Crystal, Case, Functional, Remark, Result
amorphous SiO2 with 4.1 OH per nm², "reaction O-H* + Mo(PhEt)2 → O-Mo(PhEt)(PhEt·H)* (Mo(PhEt)2 = bis(ethylbenzene)molybdenum) at a full inhibitor layer of acetic acid (bound by AcOH + OH* → C2H3O2* + H2O; 3.4 per nm²), less one molecule per cell,, 1.45 nm² cell", optB88-vdW//r²SCAN+rVV10, not checked against measurements; one patch of a glass that a learned potential made; the slab has a lower form, "reaction energy before product desorption, relative to the separated reactants 0.22 eV"
reaction MoCp2* → Mo(cyclo[CCHCHCHCH])(Cp)* + H* on Mo(110), -, RPBE//rev-vdW-DF2, this method puts whole depositions too far uphill, "surface reaction energy ΔE, each adsorbate in its own cell -0.66 eV"
clean (0001) facet of Ru, "reaction C2F3O2* → C2F3O* + O* at a full inhibitor layer of CF3COOH (bound by CF3COOH → C2O2F3* + ½ H2; 6.3 per nm²), in-plane cell area 1.57 nm²", r²SCAN+rVV10, this method missed its lab check on layers' densities and losses; the products may lie far above their lowest places, "E_rxn, adsorbed final state 0.89 eV"
reaction Si2* → 2 Si* on Si-terminated PtSi(011) (axes b < a < c), -, rev-vdW-DF2, not checked against measurements, "surface reaction energy ΔE, each adsorbate in its own cell 0.30 eV"
the reaction Rh(cyclo[CCHCHCHCH])(CH2CHCHCH2)* → Rh(CH2CHCHCH2)* + cyclo[CCHCHCHCH]* on Rh(111), -, RPBE//rev-vdW-DF2, this method puts whole depositions too far uphill, "surface reaction energy ΔE, each adsorbate in its own cell 0.83 eV"
otherwise H-covered 2×1 Si(001) under an in-plane strain of +3.0%, "reaction Cl* + H* → HCl(g) (recombinative desorption) at neighbouring atoms of two dimers in one row (Si-Cl and Si-H), in-plane supercell area 2.51 nm²", rev-vdW-DF2//r²SCAN+rVV10, not checked against measurements, "reaction energy with products at infinite separation 3.05 eV; reaction energy to the adsorbed products, before desorption 2.84 eV; product desorption energy 0.21 eV"
reaction Ni(Me-amd)2* → Ni(Me-amd)* + Me-amd* on Al/Ni-terminated NiAl(110), "Me-amd: N,N'-dimethylacetamidinate", rev-vdW-DF2, this method puts whole depositions too far uphill, "surface reaction energy ΔE, each adsorbate in its own cell -0.01 eV"
"NH2/NH-terminated amorphous Si3N4 (4.3 NH2/nm², 4.3 NH/nm²)", "reaction N-H* + Mo(NtBu)2(NMe2)2 → N-Mo(NtBu)2(NMe2)* + HNMe2 (Mo(NtBu)2(NMe2)2 = bis(tert-butylimido)bis(dimethylamido)molybdenum) at a full inhibitor layer of acetic acid (bound by AcOH + NH2* → C2H3O2* + NH3; 4.3 per nm²), less one molecule per cell,, in-plane cell area 1.16 nm²", HSE06-D3(BJ)//r²SCAN+rVV10, not checked against measurements; its edge-sharing tetrahedra may be unusually reactive; one patch of a glass that a learned potential made; the separated products may be too high; the slab has a lower form, "ΔE, separated reactants → separated products -0.40 eV"
a-HfO2 with an OH site density of 6.7 sites/nm², "reaction [I]* + HfCl4 → Cl* + [I]HfCl3* at a full inhibitor layer of iodoethane (bound by EtI → C2H5* + I*; 1.7 per nm²), less one molecule per cell,, in-plane cell area 1.19 nm²", rev-vdW-DF2//r²SCAN+rVV10, not checked against measurements; in the adsorbed product the ligand only bridges to the surface; one patch of a glass that a learned potential made, "reaction energy before product desorption, relative to the separated reactants -1.43 eV"
Nb(110) with 4.9 Cl/nm² on the terrace, "etch step *NbCl2 + *Cl → NbCl3(g) (the Nb is an adatom, and takes Cl from the terrace), 1.23 nm² slab cell", rev-vdW-DF2//r²SCAN+rVV10, not checked against measurements; the open-shell product is less sure, ΔE_rxn (to separated products) 4.96 eV; E_des of the gaseous product 4.83 eV
a-TiO2 with an OH site density of 4.1 sites/nm², "reaction [C4H12NSi]* + Ru(tmm)(CO)3 → [C4H12NSi]Ru(tmm)(CO)2* + CO (Ru(tmm)(CO)3 = tricarbonyl(trimethylenemethane)ruthenium) at a full inhibitor layer of bis(dimethylamino)dimethylsilane (bound by SiMe2(NMe2)2 + H* → SiC4H12N* + C2H7N; 2.0 per nm²), in-plane cell area 1.46 nm²", r²SCAN+rVV10, not checked against measurements; one patch of a glass that a learned potential made, "reaction energy before product desorption, relative to the separated reactants 0.51 eV; ΔE, separated reactants → separated products 0.70 eV"